DFT results

ordered W$_{0.5}$Mo$_{0.5}$BO$_3$ (space group R$\bar{3}$, No. 148), temperature: 300, grain: 20 / Boltzmann equation in r2SCAN+U (remark: without scattering by spins) / mean lattice thermal conductivity at 300 K by the Boltzmann equation in r2SCAN+U: 29.72 W/(m K) / lattice thermal conductivity in its worst direction at 300 K by the Boltzmann equation in r2SCAN+U: 25.39 W/(m K) / ratio of the best direction's lattice thermal conductivity to the worst's at 300 K by the Boltzmann equation in r2SCAN+U: 1.26 / mean lattice thermal conductivity in r2SCAN+U at 300 K in grains of 20 nm: 6.8 W/(m K)
low-temperature tetragonal NiLa$_2$O$_4$ / r2SCAN+U / free path beyond which half of the heat is carried at 300 K by the Boltzmann equation in r2SCAN+U: 13.5 nm / share of the heat-carrying phonons' scattering that is by four-phonon collisions at 300 K by the Boltzmann equation in r2SCAN+U: 12.0 %
Be$_4$Si$_2$CN$_4$ (space group I$\bar{4}$m2, No. 119) / r2SCAN+rVV10 / formation energy: -1.05 eV per atom
NbVO5 (space group Pnma) / r2SCAN+U / electronic permittivity: 4.63 / lowest optical vibration at Γ: 49 cm⁻¹ / highest vibration at Γ, with the longitudinal shift: 1019 cm⁻¹ / lowest polar vibration: 108 cm⁻¹ / static birefringence: 2.05
PbCs$_2$Si (space group P$\bar{4}$2c, No. 112) / hybrid DFT (HSE06) / calculated least direct gap: 1.30 eV / calculated band gap with spin-orbit coupling: 1.14 eV / density: 4.52 g/cm³
Ni$_2$LaAs$_2$ (space group I4/mmm, No. 139) / DFT (r2SCAN) / lowest plasma frequency of any direction: 4.04 eV / highest plasma frequency of any direction: 4.65 eV / plasma frequency along a: 4.04 eV / plasma frequency along b: 4.04 eV / plasma frequency along c: 4.65 eV / root-mean-square Fermi velocity: 4.94 10⁵ m/s
In$_2$Si$_3$TeO$_{12}$ (space group P2, No. 3) / hybrid DFT (HSE06) / calculated band gap: 4.19 eV
4Ha-TaSe$_2$ / optB86b-vdW / net magnetic moment: 0.00 μB per atom